Calculated properties

| compound | symmetry | system | functional | remark | surface energy [J/m2] |
|---|---|---|---|---|---|
| (11$\bar{2}$0) Al1 N1 Ta1 Ti1 surface | P$\bar{6}$m2, #187 | 4.5 Å film | r²SCAN+SOC | doubtful: it includes the strain energy of another functional's geometry | 2.33 |
| (11$\bar{2}$0) C3 Mo2 Zr2 surface | R3m, #160 | 7.9 Å film | r²SCAN+SOC | doubtful: it includes the strain energy of another functional's geometry | 2.55 |
| (001) Ag2 Cu1 In4 surface | C2/m, #12 | 16.2 Å film | DFT-LDA | doubtful: it includes the strain energy of another functional's geometry | 0.82 |
| (110) Al1 Cu1 Hf1 Ir1 surface | F$\bar{4}$3m, #216 | 6.6 Å film | r²SCAN+SOC | - | 1.82 |
| (10$\bar{1}$1) Mg2 O8 P2 Sr1 surface | P$\bar{3}$, #147 | 11.8 Å film | rMS-RPBEl | doubtful: it includes the strain energy of another functional's geometry | 0.39 |
| Pt3Ag7 | Pmm2 | (110) surface, 6.9 Å film | HSE06 hybrid DFT | doubtful: it includes the strain energy of another functional's geometry | 0.97 |
| (110) N5 Nb4 surface | I4/m, #87 | 14.5 Å film | DFT-LDA | doubtful: it includes the strain energy of another functional's geometry | 2.72 |
| (010) Ag2 Cr2 Mn1 S6 surface | C2/m, #12 | 5.1 Å film | DFT-LDA | doubtful: it includes the strain energy of another functional's geometry | 0.83 |
| Ru3PtGeSi3 | P4mm | (110) surface, 8.5 Å film | MACE-MPA-0 (machine-learned potential) | - | 0.93 |
| PdAg3 | P63/mmc | (10-11) surface, 10.1 Å film | r²SCAN+D3(BJ) | - | 1.61 |
| (0001) Cr1 Cu3 Pd3 surface | P6$_3$/m, #176 | 6.6 Å film | PET-OMat-S (machine-learned potential) | not the ground state | 1.34 |
| (100) Cl5 Fr2 O1 Ta1 surface | I4mm, #107 | 7.1 Å film | r²SCAN+D3(BJ)-ATM | doubtful: it includes the strain energy of another functional's geometry | 0.14 |
| (10$\bar{1}$1) Mo6 Ni7 surface | R$\bar{3}$m, #166 | 12.1 Å film | DFT-LDA | doubtful: it includes the strain energy of another functional's geometry | 3.47 |
| (11$\bar{2}$0) Ga1 N1 Ti6 surface | R$\bar{3}$, #148 | 7.7 Å film | HSE06 hybrid DFT | doubtful: it includes the strain energy of another functional's geometry | 2.40 |
| (100) ordered Sr$_{0.8}$Ca$_{0.2}$S surface | I4/mmm, #139 | 4.2 Å film | r2SCAN meta-GGA | - | 0.78 |
| Hf3N2 | R-3c | (10-11) surface, 6.8 Å film | DFT-LDA | doubtful: it includes the strain energy of another functional's geometry | 2.89 |